First-principles data

Calculations on the (10-10) surface plane of In1 N1 Ti1 Zr1 in #164 (outermost layer In (out of ZrTiIn), subsurface ZrTi (out of ZrTiIn) and 2 N) with r2SCAN yield a tensile surface stress averaged over directions of 1.6 N/m. Calculations on the neutral Cd vacancy in ordered Mg0.25Cd0.75Te in #215 (cadmium chemical potential at its upper limit) with r2SCAN+rVV10 yield a defect formation energy of 3.1 eV. Calculations on the (001) surface plane of Ge2 Ir2 La1 in #129 (outermost layer half a plane of La, subsurface Ir) with r2SCAN yield a work function of 2.5 eV. Calculations on a Li dopant on a Ca site in monoclinic Sr2CaWO6 (at the allowed chemical potentials that minimize its formation energy) with r2SCAN with HSE06 band edges yield a formation energy with Fermi level in mid gap of 0.03 eV. With HSE06, we obtain for the (10-12) surface of MnSb2O6 in P-31m (ending in O over Sb, from the bulk band edges) an electron affinity of 4.9 eV. With r2SCAN, we obtain for the (001) surface plane of B2 Ba2 Mg1 S6 in #12 (outermost layer Ba, subsurface 2 S, from the bulk band edges) an ionization potential of 4.7 eV. With r2SCAN with HSE06 band edges, we obtain for a Li dopant on a Ca site in tetragonal calcium tungstate (at the allowed chemical potentials that minimize its formation energy) a formation energy with Fermi level in mid gap of 0.65 eV. With r2SCAN+rVV10 with HSE06 band edges, we obtain for the Ba vacancy in Ba1 Ga2 Se4 in #66 (remark: further charges may be stable) a unpaired electrons (charge 0) of 0.00, a unpaired electrons (charge -1) of 1 and a unpaired electrons (charge -2) of 0.00.